First-principles data

Formula, Space group, Theory, ΔEf [eV/atom]
ScPd₂Ag, "P4/mmm, no. 123", rVV10, -0.67
AgGeSiP₃, "Cm, no. 8", OFR2, -0.06